Simulation summary

PtCuGa4 (P4/mmm), (101) surface, 13.5 Å film | SevenNet-l3i5 (machine-learned potential) | surface energy 0.63 J/m²
AlRu₂Ce₂(110) slab (Cmce, orthorhombic), 10.1 Å thick film | MACE-MPA-0 (machine-learned potential) (remark: doubtful: the cells may differ in a second way, such as a distortion that only some of them made, so their differences needn't come from the stated change) | surface energy 1.19 J/m²
Sn₄Ti₆Y(101̄1) slab (R3̄m, rhombohedral), 9.6 Å thick film | DFT (PBEsol) | surface energy 1.73 J/m²
HoRu2Si2 (I4/mmm), (100) surface, 4.1 Å film | optPBE-vdW (remark: doubtful: it includes the strain energy of another functional's geometry) | surface energy 2.12 J/m²
Ni₃Pt₂Fe₃ (P4mm, tetragonal) | BEEF-vdW | density of states within about 0.4 eV of the Fermi level 0.954 states/eV per atom | spin polarisation near the Fermi level -51.94 % | largest spin moment on one atom 2.932 μB
Ti3CoZn2 (P4/mmm), Ni substituting for Co, 1 in 4 | r2SCAN meta-GGA (remark: doubtful: the cells may be in different spin or electronic states, so their differences needn't come from the stated change) | density of states within about 0.4 eV of the Fermi level 0.574 states/eV per atom | net spin moment of the cell 6.675 μB
Pt₂ScSi₂(100) slab (P4/nmm, tetragonal), 7.7 Å thick film | r2SCAN meta-GGA | work function 4.54 eV
Ti2Ga (Cmcm) | r2SCAN meta-GGA | lattice constant a 3.031 Å | lattice constant b 13.97 Å | lattice constant c 4.563 Å